Task: estimate the a mean-field microkinetic model on rev-vdW-DF2 (worse than guessing on published processes) result for CoSi₂ growth on the Si-terminated CoSi₂(111) surface by thermal ALD with sequential pulses of Co(iPr-MeAMD)2 and then SiH₂Cl₂ (doses: 10 Pa for 2 s then 100 Pa for 10 s, with 5 s purges, iPr-amd: N,N'-diisopropylacetamidinate) (remark: this model missed its lab check; growth from the precursor alone may be false; the precursor already loosens a ligand as it lands; the model has no sink for the precursor's carbon, so any that stays limits growth; some by-products' volatility is assumed; saturation is unsure, as dense layers rebuild the surface; unlimited, CVD-like growth from an endless supply of gas, with solid C favoured; not yet steady).
Answer: net Co atom uptake per ALD cycle at 300 °C 1.2 atoms/nm² and net Si atom uptake per ALD cycle at 300 °C 1.9 atoms/nm²